A C atom (in a molecule with no bond to the surface; bonded to N and 3 C; one of 2 alike) of intact adsorbed SiH2(NHtBu)2 on β-Si3N4(0001) with 6.0 NH2 and 6.0 NH per nm² (coverage 0.67 per nm²) was studied in HSE06 ΔSCF on r²SCAN+rVV10 geometries (remark: not checked against measurements), where its core-level C 1s binding-energy shift (relative to C bonded to N and 3 C in gaseous SiH2(NHtBu)2) equals -1.08 eV.

A C atom (bonded to 3 H and C) of intact adsorbed acetic acid on fluorinated (001)-oriented m-HfO$_2$ slab with 7.6 bridge-bonded F atoms per nm² (surface coverage 0.95 nm⁻²) was studied in HSE06 ΔSCF on r²SCAN+rVV10 geometries (remark: not checked against measurements; one of several forms of this termination; the surface is metastable, as it has a lower form), where its C 1s core-level shift with respect to C bound to 3 H and another C in gaseous AcOH equals 0.01 eV.